| Compound | System | Method | Remark | Result |
|---|---|---|---|---|
| CH<sub>3</sub>CH(CH<sub>3</sub>)CH<sub>3</sub> on Hf/N-terminated HfN(100) | - | optB88-vdW//rev-vdW-DF2 | the same calculation in rev-vdW-DF2 missed its lab check on binding energies; the program warned about an electronic state | harmonic free energy of adsorption at 10 Pa and 200 °C 0.61 eV; harmonic free energy of adsorption at 10 Pa and 300 °C 0.84 eV; harmonic free energy of adsorption at 10 Pa and 400 °C 1.06 eV |
| BaTiO<sub>3</sub> crystallized in a perovskite lattice | (001) film, +1% biaxial epitaxial strain, Amm2, a<sub>pc</sub> ≤ b<sub>pc</sub> | PBEsol on r2SCAN+rVV10 geometries | not checked against measurements | average oxygen Born charge along a -2.87 e; average Z*<sub>bb</sub>(O) -2.87 e; mean Z*<sub>cc</sub>(O) -3.20 e |
| BPSG (Si<sub>28</sub>B<sub>6</sub>P<sub>4</sub>O<sub>75</sub> model, Si:B:P = 14:3:2) | one HCl molecule, guest at the saddle point, in the migration bottleneck of one glass model, centred 1.49 Å from the nearest atom before gas insertion, tightest contact H to O 1.97 Å | r2SCAN+rVV10 | the glass is a bond-switching model; for the intact gas, which may also react with the glass; the gas reacts beyond the saddle | rigid-host harmonic ω<sub>max</sub> of the guest 2690 cm⁻¹; 2nd highest guest harmonic frequency in the frozen-host approximation 550 cm⁻¹; guest harm. vib. freq. (3rd highest, glass fixed) 290 cm⁻¹; 4th highest harmonic frequency from the guest-only partial Hessian 260 cm⁻¹; 5th highest harmonic frequency from the guest-only partial Hessian 140 cm⁻¹ |
| β-phase Ga<sub>2</sub>O<sub>3</sub> (C2/m) doped on Ga sites to Nb/(Nb + Ga) = 2.5 at.% (9.5×10²⁰ Nb atoms/cm³) | dopants: neutral and periodic, site neighbors: 6 O, lattice: undoped r2SCAN, site symmetry: m, SOC: off | TASK on r2SCAN geometries | not checked against measurements; its carriers are neither clearly free nor bound | mean energy of the third-lowest majority-spin Nb d level in the conduction band (above the valence band edge) 5.20 eV; bottom of the third-lowest majority-spin Nb d level in the conduction band (above the valence band edge) 5.19 eV; top of the third-lowest majority-spin Nb d level in the conduction band (above the valence band edge) 5.21 eV; filling of the third-lowest majority-spin Nb d level in the conduction band 0.0 %; share on Nb of the third-lowest majority-spin Nb d level in the conduction band 81 % |